Simulation summary

[RPBE//rev-vdW-DF2] CH₃O on Ru(101̄5) with 1.2 dmpd nm⁻² preadsorbed, 1.69 nm² cell, dmpd: 2,4-dimethylpentadienyl (remark: the same calculation in rev-vdW-DF2 missed its lab check on clean surfaces): formation energy w.r.t. CH₄(g) + H₂O(g) + H₂(g) = 0.84 eV
[HISS] N on O's site in amorphous In-Ga-Zn oxide (In:Ga:Zn = 1:1:4), at an O site originally bonded to Ga at 1.83 Å, Zn at 1.98 Å, In at 2.05 Å, Fermi level at the conduction band minimum, against ½N2 and ½O2 (remark: a learned potential made the glass; not checked against measurements, and a related check on crystals missed; one site in one model; includes a lasting rearrangement of the glass): energy required to form the defect in charge state +1 = 5.57 eV
[r2SCAN] near-interface carbon interstitial in Al₂O₃/4H-SiC(0001), 4.4 Å into the amorphous Al2O3 from interface 2, the C face, (000-1), of 4H-SiC against Al2O3, bonded to 1 Al + 2 O at charge +2, bonded to 3 Al + 1 O at charge -2, Fermi level at the VBM of 4H-SiC, against graphite (remark: one site in one model; includes a wider rearrangement of the stack; not checked against measurements): formation energy of the +2 charge state = 2.36 eV, formation energy of the 0 charge state = 4.43 eV, formation energy of the -1 charge state = 5.72 eV
[HISS] interstitial O near the interface of orthorhombic HfO2(100) on amorphous SiO2, 5.6 Å into the orthorhombic HfO2 from interface 2, bonded to 3 Hf + 1 O at charge 0, bonded to 3 Hf at charge -2, Fermi level at the VBM of orthorhombic HfO2, against O2 molecules (remark: one site in one model; not checked against measurements): formation energy of the 0 charge state = 1.70 eV, formation energy of the -1 charge state = 5.29 eV, formation energy of the -2 charge state = 7.62 eV
[r2SCAN] interstitial oxygen near the interface between HfSiO₄ and Si(001), 0.5 Å into the Si from interface 2, the lower (001) face of Si against HfSiO4, bonded to 3 Si at charge +2, bonded to 2 Si at charge -2, Fermi level at the VBM of Si, against O2 molecules (remark: one site in one model; not converged with the cell's size; its depth differs with its charge; not checked against measurements): formation energy of the +2 charge state = -1.40 eV, formation energy of the +1 charge state = -1.43 eV
[r2SCAN] Hf on Si's site near the interface of orthorhombic Hf0.5Zr0.5O2(100) on amorphous SiO2, 1.2 Å into the amorphous SiO2 from interface 2, at a site bonded to 4 O, Fermi level at the VBM of orthorhombic Hf0.5Zr0.5O2, against hcp Hf and Si (remark: one site in one model; its rebonding leaves an atom further out short of a bond; not checked against measurements): formation energy of the +2 charge state = -2.60 eV, formation energy of the +1 charge state = -2.15 eV
[HSE06] interstitial O near the interface of Al2SiO5 on GaN(0001), 0.4 Å into the amorphous Al2SiO5 from interface 2, the N face, (000-1), of GaN against Al2SiO5, bonded to 1 H + 1 N at charge 0, bonded to 2 Al at charge -2, Fermi level at the VBM of GaN, against O2 molecules (remark: one site in one model; the defect moves or rebonds away from this site; not checked against measurements): formation energy of the 0 charge state = 0.28 eV
[HISS] interstitial oxygen near the interface between Al₂O₃ and Si(001), 0.5 Å into the amorphous Al2O3 from interface 2, the lower (001) face of Si against Al2O3, bonded to 2 Si at charge 0, bonded to 3 Al at charge -2, Fermi level at the VBM of Si, against O2 molecules (remark: one site in one model; not converged with the cell's size; not checked against measurements): formation energy of the 0 charge state = -2.32 eV
[rev-vdW-DF2] AlI2 adsorbed on Al-terminated D023-ZrAl3(110) (remark: this method missed its lab check; some starts fell apart, so it may be short-lived): formation energy (reference species: Al(s), HI(g), H₂(g)) = -3.58 eV
[r2SCAN+rVV10//rev-vdW-DF2] adsorbed OH on Rh(100) (remark: the same calculation in rev-vdW-DF2 missed its lab check): formation energy referenced to gas-phase H₂O and H₂ = -0.45 eV
[r2SCAN+rVV10//rev-vdW-DF2] CH₂C(O)CHCCH on the Al-precovered (11.7 atoms nm⁻²), Al/Ir-terminated IrAl(110) surface, 1.02 nm² surface supercell (remark: the same calculation in rev-vdW-DF2 missed its lab check on clean surfaces; the surface itself rearranges): formation energy w.r.t. CH₄(g) + H₂O(g) + H₂(g) = 4.90 eV, ΔΔE_ads vs. clean surface (positive = weaker binding) = -0.65 eV
[HISS] Ga vacancy near the Al₂O₃/As-terminated In₀.₅Ga₀.₅As(001) interface, 5.4 Å into the In0.5Ga0.5As from interface 2, the lower As-terminated (001) face of In0.5Ga0.5As against Al2O3, at a site bonded to 4 As, Fermi level at the VBM of In0.5Ga0.5As, against α-Ga (remark: one site in one model; a hybrid's energy for a metal is a doubtful reference; not checked against measurements): formation energy of the -2 charge state = 4.85 eV, formation energy of the -3 charge state = 5.69 eV
[optB88-vdW//rev-vdW-DF2] SiH3SiH2SiH2 adsorbed on Si-terminated CoSi2(111) precovered with 5.4 Co per nm², 1.12 nm² cell (remark: the same calculation in rev-vdW-DF2 missed its lab check on clean surfaces; an adsorbate has partly split): formation energy referenced to gas-phase SiH₄ and H₂ = -3.55 eV
[RPBE//rev-vdW-DF2] CHCHCHC surface species on a Ni₂Al₃(101̄1) slab with aluminum termination (remark: the same calculation in rev-vdW-DF2 missed its lab check): formation energy referenced to gas-phase CH₄ and H₂ = 4.87 eV
[optB88-vdW//rev-vdW-DF2] Al(CH3) adsorbed on Al-terminated Al3Ti(110) precovered with 5.7 Al(CH3) per nm², 1.4 nm² surface supercell (remark: the same calculation in rev-vdW-DF2 missed its lab check on clean surfaces; the layer has a lower arrangement that the search missed; the search may have missed a lower arrangement of the layer): formation energy (reference species: Al(s), CH₄(g), H₂(g)) = 0.14 eV, ΔΔE_ads vs. clean surface (positive = weaker binding) = 0.19 eV
[r2SCAN+rVV10//rev-vdW-DF2] SiI2OCH(CH3)2 adsorbed on Si/Ti-terminated Ti5Si3(0001) (remark: the same calculation in rev-vdW-DF2 missed its lab check; run without spin, with rev-vdW-DF2's change with spin added; the program warned about an electronic state; some starts fell apart, so it may be short-lived): formation energy relative to CH₄(g), H₂O(g), SiH₄(g), HI(g) and H₂(g) = -3.51 eV